{"compound": "amorphous In-Ga oxide (In:Ga = 3:1)", "system": "In atom (bonded to 6 O; 2.94 Å from the defect) at an O vacancy holding two H (charge +2; as one H on metal and a hydroxyl; the missing O was bonded to 4 In; nearest metals In at 2.2 Å, In at 2.2 Å, In at 2.2 Å, In at 2.7 Å and In at 3.8 Å)", "method": "LAK on r2SCAN geometries", "remark": "such values missed their lab check, which had only other elements; a learned potential made the glass", "¹¹⁵In quadrupole coupling C_Q (eQV_zz/h) [MHz]": 162}
{"compound": "amorphous In-Ga oxide (In:Ga = 2:1)", "system": "In atom (bonded to 5 O; to 6 O without the defect; 3.92 Å from the defect) at an O vacancy holding two H (charge +2; as one H on metal and a hydroxyl; the missing O was bonded to 1 In and 2 Ga; nearest metals Ga at 1.8 Å, Ga at 2.0 Å, In at 2.6 Å, In at 3.3 Å and In at 3.3 Å)", "method": "r²SCAN", "remark": "such values missed their lab check, which had only other elements; a learned potential made the glass; includes a lasting rearrangement of the glass; the sign means little, as η is near 1", "¹¹⁵In quadrupole coupling C_Q (eQV_zz/h) [MHz]": 95, "asymmetry parameter η of the electric field gradient tensor": 0.92}
{"compound": "indium gallium oxide (amorphous, 1 In per 1 Ga)", "system": "In atom (bonded to 6 O; 3.83 Å from the defect) at an O vacancy holding one H (charge +1; as H on metal; the missing O was bonded to 1 In and 2 Ga; nearest metals Ga at 1.6 Å, In at 2.2 Å, Ga at 2.8 Å, In at 3.4 Å and Ga at 3.6 Å)", "method": "LAK on r2SCAN geometries", "remark": "such values missed their lab check, which had only other elements; a learned potential made the glass; includes a lasting rearrangement of the glass", "¹¹⁵In quadrupole coupling C_Q (eQV_zz/h) [MHz]": 345}
{"compound": "amorphous In-Zn oxide (In:Zn = 2:1)", "system": "In atom (bonded to 6 O at 2.10 to 2.40 Å), defect-free, quenched sample 5", "method": "HSE06 on r2SCAN geometries", "remark": "such values missed their lab check, which had only other elements; a learned potential made the glass", "¹¹⁵In quadrupole coupling C_Q (eQV_zz/h) [MHz]": 122}